DFT results

With DFT-r2SCAN, we obtain for NiPtZn2 [I4/mmm, No. 139] a magnetic moment of 0.0 μB/atom.

Calculations on Si(NH2)2 [Cmc2_1, No. 36] with r²SCAN+rVV10 yield a magnetic moment of 0.0 μB/atom.

Calculations on RaCaSb [I4/mmm, No. 139] with DFT-PBEsol yield a magnetic moment of 0.0 μB/atom.

With DFT-r2SCAN, we obtain for K3CuMo2O8 [P2_1/c, No. 14] a magnetic moment of 0.0 μB/atom.

Calculations on Ga2GeI2 [I-4m2] with r²SCAN+rVV10 yield a magnetic moment of 0.0 μB/atom.

Calculations on KGeSiH [P2_1/m, No. 11] with DFT-r2SCAN yield a magnetic moment of 0.0 μB/atom.

With HSE06+D3, we obtain for Hg3ZrS2Cl6 [P2_1/c, No. 14] a magnetic moment of 0.0 μB/atom.

With DFT-r2SCAN, we obtain for Cs2PoO3 [P6_3, No. 173] a magnetic moment of 0.0 μB/atom.